DFT results

Calculations on hexagonal SrInAsO [P63mc] with r2SCAN + SOC yield a valence spin splitting of 0.00 meV, a conduction spin splitting of 0.00 meV and a conduction spin splitting coefficient α of 0.32 eV Å.
Calculations on monoclinic K2GeSi6O15 [Cc] with r2SCAN + SOC yield a valence spin splitting of 1 meV and a conduction spin splitting of 0.00 meV.
Calculations on monoclinic C5H5ClCuN3O2 [P21/c] with r2SCAN + SOC yield a valence spin splitting of 0.00 meV, a valence spin splitting coefficient α of 0.00 eV Å, a conduction spin splitting of 0.00 meV and a conduction spin splitting coefficient α of 0.00 eV Å.
With r2SCAN + SOC, we obtain for monoclinic SrYF5 [C2/c] a valence spin splitting of 0.00 meV, a valence spin splitting coefficient α of 0.00 eV Å, a conduction spin splitting of 0.00 meV and a conduction spin splitting coefficient α of 0.00 eV Å.